First-principles data

ordered Mg0.25Cd0.25Zn0.5O in P3m1, neutral O self-interstitial, 32-atom cell; DFT-PBEsol; calculated largest energy gap near the Fermi level 0.588 eV; calculated ε(lowest unoccupied) − ε(highest occupied) 0.588 eV
AlZr2N MAX phase; AM05; density of states within about 0.4 eV of the Fermi energy 0.376 states/eV per atom
Co3Ni2Si10 in C2/m; DFT-r2SCAN; density of states within about 0.4 eV of the Fermi energy 0.193 states/eV per atom
AlYN2 in P3m1; PBE0@PBE; calculated band gap 3.70 eV
Pd, neutral N in an interstitial position, 27-atom cell, from the pure elements; DFT-PBEsol; defect formation energy 1.34 eV
ordered Al0.5In0.5P0.25As0.75 in Pm; revPBE (remark: doubtful: it includes the strain energy of another functional's geometry); excess enthalpy over a mechanical mixture of Pm In4PAs3 and Pm Al4PAs3 15.69 meV per atom
ordered Ta0.5Nb0.5Al3 in P4/mmm, neutral Nb-on-Ta antisite, 32-atom cell, from the pure elements; DFT-PBE; defect formation energy -0.44 eV
ordered In0.5Ga0.5Se, sheet, under +2% of biaxial strain in its plane; DFT-PBEsol (remark: doubtful); ionization energy 5.92 eV
CaMg2Bi2 in P-3m1, (11-20) surface, 9.6 Å film; DFT (LDA) (remark: doubtful: it includes the strain energy of another functional's geometry); E_surf 0.65 J/m²
ordered Sn0.5Si0.5O2 (110) in C2221, 5.1 Å film; DFT-PBEsol (remark: doubtful); shortest interatomic distance 1.613 Å
InGaAlN3 in P21, (100) surface, 14.7 Å film; revPBE+D3(BJ) (remark: doubtful: it includes the strain energy of another functional's geometry); E_surf 2.14 J/m²
YGa3 in P63/mmc, neutral Y vacancy, 24-atom cell, Ga-rich; MACE-MPA-0 (machine-learned potential); defect formation energy 0.51 eV
BaMg4Si3 in P4/mmm; vdW-DF; density of states within about 0.4 eV of the Fermi energy 0.145 states/eV per atom
Nb2O5 (010) in Pmmn, 6.4 Å film; CHGNet 0.3.0 (machine-learned potential); E_surf 0.45 J/m²
TiSc2SiO7 in Cm; DFT (LDA); max. Γ phonon freq. (computed cell) 1017 cm⁻¹; excess enthalpy over a mechanical mixture of C2/m Sc2Si2O7 and C2/m Sc2Ti2O7 7.988 meV per atom
ordered InSe0.5S0.5 in R3m; PBE+D3(BJ); lattice parameter a 3.959 Å; c-axis length 48.97 Å; crystallographic density D_x 5.106 g/cm3; average nearest-neighbor distance ⟨d_NN⟩ 2.598 Å; average spacing between neighboring layers 8.161 Å